First-principles data

Within DFT-r2SCAN, BaSrZnTeO6 (F-43m) (remark: without LO-TO splitting) is found to have a highest zone-center phonon of 732 cm⁻¹. magnesium orthogermanate (Mg₂GeO₄) (P-3m1) (on the lattice of Mg2SiO4) was studied in r²SCAN+D3(BJ)-ATM, where its calculated smallest direct gap equals 4.661 eV. In experiments on Mg2GeO4 (spinel, Fd-3m), the optical gap is 5.1 eV (film, spectroscopic ellipsometry). Within DFT-HSE06, BaLaCu₂Bi₂ intermetallic (P-3m1) is found to have a lowest optical phonon at the zone centre (negative if imaginary) of 58.25 cm⁻¹. Within PBEsol+D3, wurtzite indium nitride (P6₃mc) (+3% uniaxial strain along [1-100]) is found to have an energy relative to the unstrained cell of 5.817 meV/atom and a uniaxial stress, positive in tension of 4.102 GPa. Within DFT-HSE06, the thulium silver selenide TmAgSe₂ (P-42₁m) is found to have a magnetic moment of 0.50 μB per atom. In4N2PAs (Pm) (+4.5% shear strain between [010] and [001]) was studied in DFT-PBEsol, where its lowest optical phonon at the zone centre (negative if imaginary) equals 37.67 cm⁻¹. Within AM05, Ag₂SiTe₃ (Cmc2₁) is found to have a hole mass (harmonic mean over directions) of 0.500 m_e. Within DFT-r2SCAN, LiAg2Ga3O6 (C2/m) (remark: doubtful: the cell and its end members may not have kept one structure) is found to have an energy of mixing from AgGaO2 and LiGaO2 in the R-3m structure of 86.14 meV/atom. Cs₂TeCl₄I₂ (I4/mmm) (at 4.5 GPa) was studied in CAM-B3LYP, where its calculated band gap equals 4.12 eV. Within MACE-MPA-0 (machine-learned potential), the rubidium lithium zinc oxide RbLiZnO₂ (P3m1) is found to have a formation energy of -1.53 eV per atom. the calcium zinc oxide Ca₄ZnO₅ (I4) was studied in HSE06+BSE, where its refractive index at 589 nm with excitons equals 1.992. the magnesium hafnium fluoride MgHfF₆ (C2/m) was studied in DFT-r2SCAN (remark: doubtful: two programs disagree under PBEsol), where its formation energy equals -4.00 eV per atom. Within DFT-PBEsol, TlInZnSiTe₄ (I222) is found to have a calculated smallest direct gap of 0.182 eV. Within DFT (LDA), the strontium gold copper silicide SrAuCuSi₂ (I-4m2) (+1.6% uniaxial strain along [001]) is found to have a density of states within about 0.2 eV of the Fermi level of 0.313 states/eV per atom. Within DFT-HSE06, In2AlP3 (P-3m1) (-2% biaxial strain in the (0001) plane) is found to have a density of states within about 0.2 eV of the Fermi level of 0.374 states/eV per atom. Cs2K3NaH4Br2 (Amm2) was studied in DFT-PBEsol, where its bulk modulus equals 12 GPa. the barium vanadium fluoride BaVF₆ (R-3m) was studied in r²SCAN-L (remark: doubtful), where its hole mass (harmonic mean over directions) equals 8.960 m_e. Within DFT-r2SCAN, Li4CuNCl2 (Immm) (remark: doubtful) is found to have an electron effective mass of 0.46 electron masses. Within DFT-PBEsol, W₃Co intermetallic (Pm-3n) is found to have a density of states within about 0.4 eV of the Fermi level of 1.117 states/eV per atom, a spin polarisation near the Fermi level of -11.08 %, a highest zone-centre vibration of the computed cell of 282.5 cm⁻¹ and a largest spin moment on one atom of 0.822 μB. Within DFT-r2SCAN, the ruthenium nickel silicide RuNiSi₂ (Cm) is found to have a calculated band gap of 0.00 eV. Pt₇Ni₂ intermetallic (P-31m) was studied in DFT-HSE06, where its lowest optical phonon at the zone centre (negative if imaginary) equals 66.45 cm⁻¹. Within rVV10, dichlorodifluoromethane (CCl₂F₂) (Fdd2) (at 3 GPa) is found to have a calculated smallest direct gap of 5.228 eV. Ag₄SnBi intermetallic (P4/mmm) was studied in PET-OMat-S (machine-learned potential), where its elastic constant C44 equals 19.49 GPa and its Poisson's ratio (Hill average) equals 0.426. Within mBEEF, YMo2Al4 (I4/mmm) is found to have a volume of 17.0 Å³ per atom.